1. BaYNi<sub>2</sub>Si<sub>2</sub> [P4mm]: DFT-r2SCAN (remark: doubtful: it relaxed to a cell whose proportions differ from the given one's by over 8%) lowest ω<sub>opt</sub>(Γ) (< 0 if imaginary) 84.70 cm⁻¹